According to optB88-vdW//rev-vdW-DF2, the reaction MoCpCl2* → MoCl2* + (Cp)* on Mo(110) (remark: the same calculation in rev-vdW-DF2 missed its lab check; only an estimate, as no saddle converged) has an activation barrier from the adsorbed reactant of 0.88 eV.

At the r2SCAN+rVV10//rev-vdW-DF2 level, the reaction (CH3)2NNH2* → N(CH3)2* + NH2* on Ru(0001) precovered with 1.9 (EtCp) per nm² (cell cross-section 1.59 nm^2) (remark: the same calculation in rev-vdW-DF2 missed its lab check on clean surfaces' barriers) shows an activation barrier from the adsorbed reactant of 0.32 eV.

According to RPBE//rev-vdW-DF2, splitting of chemisorbed HCN into adsorbed CN and a hydrogen adatom on Si-terminated TaSi2(10-12) (remark: the surface itself rearranges) has an activation barrier from the adsorbed reactant of 1.10 eV and an energy of the transition state relative to the gas-phase reactant of -0.15 eV.

At the RPBE//rev-vdW-DF2 level, SiFI3* → SiFI2* + I* on the Si-terminated (10-11) surface of hexagonal MoSi2 (remark: the reactant is unbound in this method, so this means little) shows an activation barrier from the adsorbed reactant of 0.64 eV.

At the RPBE//rev-vdW-DF2 level, SiH3Cl(ads) → SiH2Cl(ads) + H(ads) on Ni-terminated δ-Ni2Si(100) (axes b < a < c) (remark: it probably has a faster way to split) shows an activation barrier from the adsorbed reactant of 0.05 eV and an energy of the transition state relative to the gas-phase reactant of -1.02 eV.

At the RPBE//rev-vdW-DF2 level, the reaction Ru(tmm)(CO)3* → Ru(tmm)(CO)2* + CO* on Al-terminated RuAl(100) (tmm: trimethylenemethane) (remark: DFT didn't follow the whole path) shows an activation barrier from the adsorbed reactant of 0.76 eV and an energy of the transition state relative to the gas-phase reactant of 0.50 eV.

According to RPBE//rev-vdW-DF2, CO2* → CO* + O* on Ir(211) has an activation barrier from the adsorbed reactant of 0.54 eV and an energy of the transition state relative to the gas-phase reactant of 0.48 eV.

According to r2SCAN+rVV10//rev-vdW-DF2, the reaction cyclo[C(CH2CH3)(Si)CHCHCHCH]* → (EtCp)* + Si* on Si-terminated IrSi(011) (axes b < a < c) (remark: the same calculation in rev-vdW-DF2 missed its lab check) has an activation barrier from the adsorbed reactant of 0.47 eV.

At the r2SCAN+rVV10//rev-vdW-DF2 level, CH2CHCH(a) → CHCHCH(a) + H(a) on the Al-terminated (001) face of θ-CuAl2 (remark: the same calculation in rev-vdW-DF2 missed its lab check) shows an activation barrier from the adsorbed reactant of 1.36 eV.

At the r2SCAN+rVV10//rev-vdW-DF2 level, splitting of chemisorbed SiClI into adsorbed SiCl and an iodine adatom on Si-terminated CoSi2(111) (remark: the same calculation in rev-vdW-DF2 missed its lab check; the saddle has no imaginary mode on a rigid slab) shows an activation barrier from the adsorbed reactant of 0.23 eV.

At the r2SCAN+rVV10//rev-vdW-DF2 level, the dissociation of adsorbed HCl into adsorbed Cl and adsorbed H on the Si-terminated (111) surface of C54 TiSi2 (remark: the same calculation in rev-vdW-DF2 missed its lab check) shows an activation barrier from the adsorbed reactant of 0.08 eV and an energy of the transition state relative to the gas-phase reactant of -0.15 eV.

At the r2SCAN+rVV10//rev-vdW-DF2 level, the reaction AlI2* → AlI* + I* on Al/Co-terminated CoAl(110) (remark: the same calculation in rev-vdW-DF2 missed its lab check; a bond is so stretched that an adsorbate may be little more than its pieces; the slab's lower magnetic state isn't used) shows an activation barrier from the adsorbed reactant of 0.20 eV.

At the RPBE//rev-vdW-DF2 level, the reaction RhO(MeCp)* → RhO* + (MeCp)* on Rh(111) (remark: close to its periodic image, so may depend on the cell's size; DFT didn't follow the whole path) shows an activation barrier from the adsorbed reactant of 1.42 eV.

At the rev-vdW-DF2 level, the elementary step Zn(C2H5)* → Zn* + C2H5* on the (110) surface of tungsten (remark: this method missed its lab check) shows an activation barrier from the adsorbed reactant of 0.22 eV.

At the rev-vdW-DF2 level, the reaction MoO(NH2)* → Mo(NH)(OH)* on Mo/N-terminated β-Mo2N(001) (remark: this method missed its lab check; a much lower path may exist) shows an activation barrier from the adsorbed reactant of 2.57 eV.

According to r2SCAN+rVV10//rev-vdW-DF2, the reaction C2H2* → CHC* + H* on Al-terminated Al3Ta(110) (remark: the same calculation in rev-vdW-DF2 missed its lab check) has an activation barrier from the adsorbed reactant of 1.29 eV and an energy of the transition state relative to the gas-phase reactant of -0.59 eV.

According to r2SCAN+rVV10//rev-vdW-DF2, the reaction Ir(acac)(CO)* → Ir(CO)* + acac* on Al/Ir-terminated IrAl(110) (acac: acetylacetonate) (remark: the same calculation in rev-vdW-DF2 missed its lab check; the barrier may be far too high, as the path may not begin at the reactant's lowest pose) has an activation barrier from the adsorbed reactant of 1.08 eV.

According to rev-vdW-DF2, SiN(CH3)2* dissociation to N(CH3)2* + Si* at the Si-terminated Mo5Si3(110) surface (remark: this method missed its lab check) has an activation barrier from the adsorbed reactant of 1.08 eV.

According to RPBE//rev-vdW-DF2, the elementary step *Al(N(CH3)2)Cl → *Al(N(CH3)2) + *Cl on the Al termination of γ-TiAl(110) (remark: the top lies below the separated reactants or products) has an activation barrier from the adsorbed reactant of 0.82 eV.

At the r2SCAN+rVV10//rev-vdW-DF2 level, the reaction SiH2OCH(CH2N(CH3)2)(CH3)* → SiHOCH(CH2N(CH3)2)(CH3)* + H* on Si-terminated NiSi2(111) (remark: the same calculation in rev-vdW-DF2 missed its lab check) shows an activation barrier from the adsorbed reactant of 1.06 eV.

According to RPBE//rev-vdW-DF2, SiFI_ad → SiI_ad + F_ad on RhSi(011) (MnP-type, Si-terminated, axes b < a < c) has an activation barrier from the adsorbed reactant of 0.52 eV.

At the rev-vdW-DF2 level, scission of RhI* into Rh* and I* on a RhAl(110) surface exposing both Al and Rh (remark: this method missed its lab check) shows an activation barrier from the adsorbed reactant of 0.37 eV.

At the RPBE//rev-vdW-DF2 level, the reaction SiH2OH* → SiH2* + OH* on Si-terminated tetragonal WSi2(112) shows an activation barrier from the adsorbed reactant of 0.05 eV.

According to rev-vdW-DF2, CH3CH2NHCH3* → CH3NHCH2CH2* + H* on Ni/Si-terminated NiSi(111) (remark: this method missed its lab check) has an activation barrier from the adsorbed reactant of 1.39 eV and an energy of the transition state relative to the gas-phase reactant of -0.19 eV.